Simulation summary

InGaZnO4 (amorphous, quench rate = 270 K/ps), Zn atom (bonded to 4 O at 1.92 to 2.06 Å), defect-free quenched configuration #1 by r2SCAN with semicore states (remark: such values missed their lab check; a learned potential made the glass) -> C_Q (e²qQ/h) of ⁶⁷Zn 18.0 MHz
In-Ga-Zn oxide (amorphous, 1:1:4 metal atomic ratio), Zn atom (bonded to 4 O; 3.61 Å from the defect) at an O vacancy (charge 0; the missing O was bonded to 1 In, 1 Ga and 2 Zn; nearest metals Ga at 1.6 Å, Zn at 1.7 Å, In at 2.4 Å, Zn at 2.6 Å and Zn at 3.3 Å) by LAK on r2SCAN geometries (remark: such values missed their lab check; a learned potential made the glass) -> C_Q (e²qQ/h) of ⁶⁷Zn 14.8 MHz